Q: What does r2SCAN+rVV10 give for the CdThSe<sub>3</sub>(130) surface (Cmcm, no. 63)?
A: The surface formation energy is 0.67 J/m^2.

Task: estimate the r²SCAN result for Ti<sub>5</sub>O<sub>9</sub> (Cm, no. 8).
Answer: Wulff-shape surface energy Σγ_hkl A<sub>hkl</sub>/ΣA_hkl 0.79 J/m^2, fractional area of the dominant set of symmetry-equivalent faces on the Wulff polyhedron 35 %, flatness of the Wulff polyhedron 1.73, Wulff shape elongation 1.2, equilibrium crystal shape (ECS) sphericity Ψ 0.83 and energy of formation of a 5 nm nanocrystal -3.149 eV atom⁻¹

Task: estimate the r2SCAN+D4 result for Zr3Bi2P2 (R-3m).
Answer: exfoliation energy (E<sub>exf</sub>) 19.9 meV/Å^2 and E<sub>exf</sub> (no vdW term) 8.3 meV/Å^2

Q: What does r²SCAN give for Cu<sub>4</sub>Ge<sub>3</sub>O<sub>8</sub>(AsO<sub>4</sub>) (Pmm2, no. 25)?
A: The calculated bandgap is 0.08 eV.

Q: What does r2SCAN+rVV10 give for the (100) surface of Ag2HgSnTe2S2 (C2)?
A: The ionization potential is 5.12 eV.

Q: What does r²SCAN give for Zn<sub>14</sub>InGa<sub>3</sub>O<sub>20</sub> (P2/m, no. 10)?
A: The average volume per atom is 11.6 Å^3/atom.

Q: What does r²SCAN give for SrMg<sub>2</sub>Ni<sub>9</sub> (P4/mbm, no. 127)?
A: The max. atomic moment is 0.68 Bohr magnetons, the saturation magnetic polarisation J<sub>s</sub> is 0.33 T, the unsigned degree of spin polarisation at E<sub>F</sub> is 38 % and the E(lowest non-FM order) − E(FM) is 12 meV per magnetic atom.

Q: What does r²SCAN give for the (010) surface of Cr2B9P13 (Amm2)?
A: The surface formation energy is 0.63 J/m^2.

Q: What does r²SCAN give for Nb<sub>16</sub>N<sub>17</sub> (Pmm2, no. 25)?
A: The D<sub>calc</sub> is 7.90 g/cm^3, the energy relative to competing phases is 20 meV per atom, the cohesive energy (E<sub>coh</sub>) is 6.89 eV atom⁻¹ and the Fermi-level density of states is 0.16 per eV per atom.

Task: estimate the r²SCAN result for sodium dimolybdate (Cmce, no. 64).
Answer: D<sub>calc</sub> 3.71 g/cm^3 and cohesive energy (E<sub>coh</sub>) 5.23 eV atom⁻¹
In experiments on it, the density is 3.53 g/cm³ (orthorhombic).

Task: estimate the r²SCAN result for the (001) surface of MnCr3O6 (P21).
Answer: surface formation energy 1.11 J/m^2

Task: estimate the GGA-PBEsol result for Ti<sub>5</sub>B<sub>6</sub> (Cmmm, no. 65).
Answer: shear modulus 217 GPa and modulus of elasticity 494 GPa

Task: estimate the HSE result for V3(PO4)2 (P21/c).
Answer: average volume per atom 13.0 Å^3/atom

Task: estimate the r²SCAN result for Zr<sub>8</sub>Ga<sub>3</sub>Ge<sub>11</sub>AsTe (Amm2, no. 38).
Answer: bulk modulus B<sub>0</sub> 112 GPa

Task: estimate the r2SCAN+rVV10, without spin-orbit coupling, at 300 K result for CsGaSe<sub>2</sub> (C2/m, no. 12).
Answer: electron density-of-states effective mass 1.20 mₑ and hole DOS mass 2.08 mₑ

Q: What does r2SCAN+U give for NaCa<sub>2</sub>Mn<sub>2</sub>(AsO<sub>4</sub>)<sub>3</sub> (I4<sub>1</sub>/acd, no. 142)?
A: The D<sub>calc</sub> is 4.26 g/cm^3 and the energy relative to competing phases is -27 meV per atom.
As measured, NaCa2Mn2(AsO4)3 (manganberzeliite, garnet, Ia-3d) has a density of 4.46 g/cm³.